tetragonal ZnRu2V in P4/mmm by DFT (PBEsol) → c33 292.1 GPa, c44 96.39 GPa, polycrystalline Poisson's ratio ν (Hill average) 0.332
rhombohedral VBaS2O8 in R-3 by TASK → maximum atom-resolved spin moment 2.782 μ_B
Mg3RhAg2 in P-3m1, (10-10) surface, 3.9 Å film by HISS → calculated bandgap energy 0.00 eV
Fr2Te3 in Cmc21, (110) surface, 6.9 Å film by rMS-RPBEl → electron affinity (EA) 2.40 eV
monoclinic Ge4SSe3 in Pc, neutral missing Ge atom (v(Ge)) (site 4 of 4), 32-atom cell, from the pure elements by rVV10 → E_form 1.55 eV
rhombohedral V3PO7 in R3m, (11-20) slab, 4.0 Å film by r2SCAN meta-GGA → ionization energy 4.13 eV
L12 Rh3Nb, Nb-site Ca (Ca(Nb)), 12.5% Ca by HSE06 hybrid DFT → electronic density of states near the Fermi level (within about 0.4 eV) 0.416 states/eV per atom
monoclinic RhRb3ClF5 in Cm by r2SCAN meta-GGA → formation energy from the elements -2.43 eV/atom
tetragonal Mo3NbTa2 in P4/mmm, (110) slab, 6.8 Å film by HISS (remark: doubtful) → electronic density of states near the Fermi level (within about 0.2 eV) 0.861 states/eV per atom
tetragonal SnIn in I41/amd, (110) slab, 6.9 Å film by BEEF-vdW → electronic density of states near the Fermi level (within about 0.2 eV) 0.406 states/eV per atom
triclinic In7Sc3 in P-1, Sc-site Hf (Hf(Sc)) (next to 10 In and 2 Sc), 1 in 9 by DFT (PBEsol) → substitutional energy 0.68 eV
hexagonal AgAu3Pd3 in P63/m, (10-10) slab, 12.9 Å film by r2SCAN+SOC (remark: doubtful: it includes the strain energy of another functional's geometry) → surface energy 1.35 J/m2
tetragonal GaCuPt2 in I4/mmm, (100) slab, 6.0 Å film by HSE06 hybrid DFT → calculated bandgap energy 0.00 eV
monoclinic Ni8Co3 in C2/m by GAM → electronic density of states near the Fermi level (within about 0.4 eV) 1.294 states/eV per atom, spin polarisation of the electronic states near the Fermi level -78.03 %, maximum atom-resolved spin moment 1.911 μ_B
CaNi2Ga in P63/mmc, (10-10) surface, 10.6 Å film by vdW-DF3-opt1 → electron work function 3.74 eV
rhombohedral Al2Nb2Ti3C3 in R3m by DFT (PBEsol) → electronic density of states near the Fermi level (within about 0.4 eV) 0.346 states/eV per atom
rhombohedral Al3PdCa2 in R-3m, Al-site Ga (Ga(Al)), 1 in 12 by r2SCAN meta-GGA → unit-cell parameter a 5.542 Å, c-axis lattice parameter 13.54 Å, ⟨d_NN⟩ (dopant site, 6-fold coordination) 2.793 Å, relative change in volume per atom -0.326 %
Y3C in R-3m, (11-20) surface, 3.5 Å film by r2SCAN+SOC → surface energy 1.06 J/m2
hexagonal Ga3RhSc2 in P63/mmc, (10-10) slab, 9.1 Å film by HSE12s (remark: doubtful: it includes the strain energy of another functional's geometry) → surface energy 1.35 J/m2
CdAlInO4 in Imma by MACE-MPA-0 (machine-learned potential) → bulk modulus K 142 GPa
FeCoHfSi2 in I-4m2, neutral Si-on-Co antisite, 25-atom cell, from the pure elements by N12 (remark: doubtful: it includes the strain energy of another functional's geometry) → E_form 1.50 eV
hexagonal AlZrHf4 in P-6 by PET-OMAD-S (machine-learned potential) → polycrystalline shear wave velocity 2.133 km s⁻¹, Debye temperature (elastic) 257.4 K
ScCrO4 in I41/amd, (110) surface, 4.8 Å film by HSE06 hybrid DFT (remark: doubtful: it includes the strain energy of another functional's geometry) → surface energy 0.60 J/m2
hexagonal CuSrGe in P-6m2 by WC → calculated bandgap energy 0.00 eV